First-principles data

Crystal & Space group & System & Functional & Remark & Result \\
\hline
GeSi2N4 & Cc & neutral N-on-Ge antisite, 28-atom cell & HSE06@PBE & - & calculated energy gap between occupied and unoccupied states 1.259 eV; total magnetic moment per cell 1 μB; largest on-site spin moment 0.144 μB \\
marcasite-type CuSe2 & - & (100) surface, 7.5 Å slab & DFT-LDA & - & near-Fermi-level density of states (DOS, window half-width ≈ 0.2 eV) 0.580 states/eV per atom \\
Sb2Te3 & Pnma & sheet, 3 layers & PBE+D3(BJ) & - & VBM depth below vacuum 4.44 eV \\
tetragonal Li4NH & I41/a & - & PBE0@PBE & - & calculated lowest direct bandgap 4.135 eV \\
chalcopyrite CuAlS2 & I-42d & (110) surface, 5.7 Å film & PW91+U & - & electron affinity χ 4.68 eV \\
rhombohedral Cd2SeTe & R3m & - & HSE06@PBE & - & calculated lowest direct bandgap 0.910 eV \\
IrSb3 & Im-3 & Pb substituting for Sb, 1 in 24 & HSE06 hybrid DFT & - & calculated largest Eg near the Fermi energy 0.215 eV; total magnetic moment per cell 1 μB; largest on-site spin moment 0.034 μB \\
Mo & - & - & DFT (PBE) & - & near-Fermi-level density of states (DOS, window half-width ≈ 0.4 eV) 0.657 states/eV per atom \\
cubic CsRbAgInBr6 & F-43m & - & DFT (PBE) & doubtful: so small a gap may close between the k-points & calculated band gap 0.06 eV \\
monoclinic NaBiZr2O6 & C2/m & - & LAK & doubtful: it includes the strain energy of another functional's geometry & formation energy -2.76 eV atom⁻¹ \\
monoclinic BiSb3Se2S4 & Cm & - & PBE+D4 & - & formation energy -0.36 eV atom⁻¹ \\
monoclinic PdNiGeSi & P21 & (001) surface, 5.6 Å slab & r2SCAN+rVV10 & doubtful: it includes the strain energy of another functional's geometry & surface energy 1.16 J m-2 \\